crystal; symmetry; case; theory; remark; E_form [eV]
GaZn2CuSe4; R3m; neutral Se vacancy (V_{Se}) (next to 1 Ga and 3 Zn), 32-atom cell, from the pure elements; DFT-HSE06; doubtful: it includes the strain energy of another functional's geometry; 2.53
ordered GaAs0.875Sb0.125; Pm; neutral Ga vacancy (V_{Ga}) (site 2 of 8), 32-atom cell, from the pure elements; DFT-r2SCAN; -; 3.21
ordered Mn5Ge1.5Si1.5; P-62m; neutral Mn vacancy (V_{Mn}) (next to 3 Ge, 2 Mn and 3 Si), 32-atom cell, from the pure elements; DFT-HSE06; doubtful: it includes the strain energy of another functional's geometry; 0.14
In2Te; P-3m1; neutral native In interstitial (In_{i}), 54-atom cell, In-rich; DFT-HSE06; doubtful: it includes the strain energy of another functional's geometry; 1.18
Au5Pd2Mg; Pbam; neutral antisite Au on the Pd sublattice (Au_{Pd}), 32-atom cell, from the pure elements; DFT-r2SCAN; -; 0.40
ZrBa2GeO6; Fm-3m; neutral Ge vacancy (V_{Ge}), 40-atom cell, from the pure elements; DFT-r2SCAN; -; 11.79
Ga4YLa3; P4/mmm; neutral La vacancy (V_{La}) (14-fold site), 32-atom cell, from the pure elements; DFT-HSE06; doubtful: it includes the strain energy of another functional's geometry; 2.63
TiZr2Mg; P4/mmm; neutral antisite Zr on the Ti sublattice (Zr_{Ti}), 36-atom cell, from the pure elements; PET-OMat-S (machine-learned potential); -; 0.19
RhPd14Ag; Amm2; neutral Rh-on-Pd antisite (site 3 of 7), 48-atom cell, from the pure elements; r2SCAN+D3(BJ); doubtful: it includes the strain energy of another functional's geometry; 0.23
PdSnSe4; -; neutral Se-on-Sn antisite in a sheet, 36-atom cell, from the pure elements; rev-vdW-DF2; doubtful: it includes the strain energy of another functional's geometry; 1.30
Cu5AgNi; I4mm; neutral Cu vacancy (V_{Cu}) (site 4 of 5), 35-atom cell, from the pure elements; DFT-HSE06; doubtful: it includes the strain energy of another functional's geometry; 0.83
Mn2La2CGe2; C2/m; neutral Ge vacancy (V_{Ge}), 28-atom cell, from the pure elements; DFT-PBEsol; doubtful: the cells may be in different spin or electronic states, so their differences needn't come from the stated change; 3.35
Ir4YSr; F-43m; neutral antisite Ir on the Y sublattice (Ir_{Y}), 24-atom cell, from the pure elements; DFT-PBEsol; -; 4.80
BiSb5SeTe8; P1; neutral Te vacancy (site 3 of 8), 30-atom cell, from the pure elements; SCAN+rVV10; doubtful: it includes the strain energy of another functional's geometry; 1.75
fcc zirconium; -; neutral B interstitial defect (B_{i}), 27-atom cell, from the pure elements; MS-PBEl; doubtful: it includes the strain energy of another functional's geometry; -0.58
IrMo5V6; Immm; neutral vanadium vacancy (Vac_{V}) (8-fold site), 24-atom cell, from the pure elements; DFT-PBEsol; -; 3.76
Au7Sb3; P-1; neutral Au vacancy (site 1 of 4), 30-atom cell, Au-rich; DFT-r2SCAN; -; -0.15
Zn6W; Fm-3m; neutral antisite Zn on the W sublattice (Zn_{W}), 28-atom cell, Zn-rich; DFT (LDA); -; 1.24
HfTi2C; Cmmm; neutral Ti vacancy, 36-atom cell, from the pure elements; DFT-HSE06; doubtful: it includes the strain energy of another functional's geometry; 4.33
InSc4S2; Cmcm; neutral In vacancy (V_{In}), 28-atom cell, from the pure elements; DFT-HSE06; doubtful: it includes the strain energy of another functional's geometry; 2.32
PtHfSr2O6; C2/m; neutral native O interstitial (O_{i}), 30-atom cell, from the pure elements; SevenNet-0 (machine-learned potential); -; 1.27
TiMo5PtAl; Pmm2; neutral Pt-on-Ti antisite, 32-atom cell, from the pure elements; DFT-HSE06; doubtful: it includes the strain energy of another functional's geometry; 0.21
Pd5Fe3; Cmmm; neutral Fe vacancy (V_{Fe}) (next to 2 Fe and 10 Pd), 32-atom cell, Pd-rich; SOGGA; doubtful: it includes the strain energy of another functional's geometry; 1.63
GaPtSi; P4/nmm; neutral antisite Ga on the Si sublattice (Ga_{Si}), 24-atom cell, from the pure elements; r2SCAN+D3(BJ)-ATM; -; -0.12